Simulation summary

compound  symmetry  system  theory  ω at 50% κph accumulation [cm⁻¹]  ω at 90% κph accumulation [cm⁻¹]
ordered BaI1.5Br0.5  #12  at 300 kelvin  r²SCAN+rVV10  17  46
Ca5As4  #64  at 600 kelvin  r²SCAN+rVV10  47  140
RhAuF6  #148  at 300 kelvin  r2SCAN meta-GGA  49  115
Ga2Te3  Imm2  at 300 K  r²SCAN+rVV10  39  73
InV(PO4)2  C2/m  at 600 K  r²SCAN+U  75  247
FeIn2TeO8  Cmmm  at 600 K  r²SCAN+U  91  241
nordenskiöldine (CaSnB2O6)  -  at 300 kelvin  r2SCAN meta-GGA  81  191
BaSeF  #12  at 300 kelvin  r²SCAN+rVV10  51  106